Calculated properties

According to GGA-PBEsol, monoclinic As1 Sc3 Te2 (C2/m, no. 12) (wavelength: 555, thickness: 200) has a minimum principal-axis plasma energy ħω_p,min of 2.69 eV, a second-largest principal plasma energy ħω_p as a fraction of the largest of 0.96, a reflectivity R(λ = 555 nm) of 33 %, a Q_LSP (−ε′/ε″) at 555 nm of 0.00, a L* value of 63.9 and an a* (redness/greenness) of 2. At the r²SCAN+rVV10 level, orthorhombic Au1 Ca3 (Pnma, no. 62) shows a minimum principal-axis plasma energy ħω_p,min of 2.76 eV, a second-largest principal plasma energy ħω_p as a fraction of the largest of 0.92, a flat-surface absorptance averaged over the solar spectrum of 30 %, a luminous transmittance in daylight (10 nm film) of 51 %, a Q_LSP (−ε′/ε″) at 1550 nm of 0.85 and a reflectivity R(λ = 1550 nm) of 80 %. At the r²SCAN+rVV10 level, monoclinic Au2 Ca5 (C2/c, no. 15) shows a minimum principal-axis plasma energy ħω_p,min of 2.82 eV, a second-largest principal plasma energy ħω_p as a fraction of the largest of 0.92, a flat-surface absorptance averaged over the solar spectrum of 32 %, a luminous transmittance in daylight (10 nm film) of 46 %, a Q_LSP (−ε′/ε″) at 1550 nm of 0.92 and a reflectivity R(λ = 1550 nm) of 80 %. According to r²SCAN+rVV10, rhombohedral F2 Li3 (R-3m, no. 166) has a minimum principal-axis plasma energy ħω_p,min of 0.24 eV, a second-largest principal plasma energy ħω_p as a fraction of the largest of 1, a flat-surface absorptance averaged over the solar spectrum of 36 %, a luminous transmittance in daylight (10 nm film) of 97 %, a Q_LSP (−ε′/ε″) at 633 nm of 8.82 and a reflectivity R(λ = 633 nm) of 65 %. At the r²SCAN+rVV10 level, hexagonal Rb1 Te4 Y3 (P63/mmc, no. 194) shows a minimum principal-axis plasma energy ħω_p,min of 0.94 eV, a second-largest principal plasma energy ħω_p as a fraction of the largest of 1, a flat-surface absorptance averaged over the solar spectrum of 60 % and a Q_LSP (−ε′/ε″) at 300 nm of 0.00. At the r2SCAN meta-GGA level, orthorhombic Hf1 N3 Zr5 (Cmmm, no. 65) shows a minimum principal-axis plasma energy ħω_p,min of 2.94 eV, a second-largest principal plasma energy ħω_p as a fraction of the largest of 0.59, a Q_LSP (−ε′/ε″) at 633 nm of 0.00 and a mean interband contribution to Im ε between 800 and 2500 nm of 22.7. At the GGA-PBEsol level, monoclinic Sc4 Zn1 (C2/m, no. 12) (wavelength: 633, thickness: 10) shows a minimum principal-axis plasma energy ħω_p,min of 2.05 eV, a second-largest principal plasma energy ħω_p as a fraction of the largest of 0.96, a reflectivity R(λ = 633 nm) of 57 %, a Q_LSP (−ε′/ε″) at 633 nm of 0.18, a L* value of 80 and an a* (redness/greenness) of 0.00. According to r2SCAN meta-GGA, cubic Ga5 Mg1 O8 (F-43m, no. 216) has a minimum principal-axis plasma energy ħω_p,min of 2.84 eV, a second-largest principal plasma energy ħω_p as a fraction of the largest of 1, a flat-surface absorptance averaged over the solar spectrum of 73 %, a luminous transmittance in daylight (10 nm film) of 91 %, a Q_LSP (−ε′/ε″) at 633 nm of 0.01 and a reflectivity R(λ = 633 nm) of 20 %.